## GaLiGeSe4 (I-4)
derived from HSE06, and from the study of doping limits (r²SCAN+rVV10, against HSE06's band edges) results
energy difference between the n-type and p-type doping limits: 1.14 eV

## PdZn2O4 (P4122)
derived from HSE06, and from the study of doping limits (r²SCAN, against HSE06's band edges) results
energy difference between the n-type and p-type doping limits: 1.24 eV

## SnHgCu2Te2S2 (C2)
derived from HSE06, and from the study of doping limits (r²SCAN+rVV10, against HSE06's band edges) results
energy difference between the n-type and p-type doping limits: 0.37 eV

## Ag2Sr3S4 (P63mc)
derived from HSE06, and from the study of doping limits (r²SCAN+rVV10, against HSE06's band edges) results
energy difference between the n-type and p-type doping limits: 1.33 eV

## MgLi4N2 (P63mc)
derived from HSE06, and from the study of doping limits (r²SCAN, against HSE06's band edges) results
energy difference between the n-type and p-type doping limits: 0.86 eV

## ZnHgMg34Se36 (P-3m1)
derived from HSE06, and from the study of doping limits (r²SCAN+rVV10, against HSE06's band edges) results
energy difference between the n-type and p-type doping limits: 1.05 eV

## lanthanum rhodium oxide (Pnma)
derived from HSE06, and from the study of doping limits (r²SCAN, against HSE06's band edges) results
energy difference between the n-type and p-type doping limits: 3.05 eV

## Mg2GaSbN4 (Pc)
derived from HSE06, and from the study of doping limits (r²SCAN+rVV10, against HSE06's band edges) results
energy difference between the n-type and p-type doping limits: 1.04 eV

## GaCsGe4Se10 (I-4)
derived from HSE06, and from the study of doping limits (r²SCAN+rVV10, against HSE06's band edges) results
energy difference between the n-type and p-type doping limits: 0.29 eV

## Zn2SiSe4 (I-4)
derived from HSE06, and from the study of doping limits (r²SCAN+rVV10, against HSE06's band edges) results
energy difference between the n-type and p-type doping limits: 1.72 eV

## Mg2PtO4 (Imma)
derived from HSE06, and from the study of doping limits (r²SCAN, against HSE06's band edges) results
energy difference between the n-type and p-type doping limits: 1.65 eV